First-principles data

wurtzite aluminum nitride, ruthenium substitutional on aluminum (RuAl), charge -1, spin 1, about C3v symmetry, nucleus: Al with 4 N at 1.86 to 1.93 Å, 3.21 Å from the atom with the most spin, mean of 3 alike
functional: DD-PBE0 on HSE06 geometries
remark: the ground state is unsure
quadrupole coupling eQVzz/h of ²⁷Al: 4.71 MHz
net spin on the atom (in its Voronoi cell): 0.003 electrons

corundum (alumina), calcium-lanthanum pair (CaAl–LaAl), charge 0, spin 1/2, about C1 symmetry, nucleus: Al with 6 O at 1.86 to 1.99 Å, 1.86 Å from the atom with the most spin
functional: HSE06
remark: the sign means little, as η is near 1
quadrupole coupling eQVzz/h of ²⁷Al: -2.70 MHz
field-gradient asymmetry η: 0.93